nickel at the [1-10] tilt Σ11 (332) symmetric coincidence-site-lattice grain boundary in FCC Cu, substitutional at the most open Cu site, one solute per 1.20 nm² by r²SCAN (remark: this method missed its lab check) -> energy of the segregated solute minus that of the solute on a substitutional site in bulk Cu 0.14 eV